Simulation summary

[GGA-PBEsol] SiGe (I-4m2), (100) surface, 5.9 Å film, hydrogen-capped: IP = 4.7 eV